formula & space group & method & result \\
\hline
silver sulfide (Ag$_2$S) & Cmcm, orthorhombic & r²SCAN+rVV10 & magnetic moment 0.0 μB/atom \\
KLa4Ti12Bi18 & C2/m & r²SCAN+rVV10 & density 9.03 g/cm³; energy above competing phases 5 meV/atom; cohesive energy 4.05 eV/atom; states at Fermi level 0.50 per eV per atom \\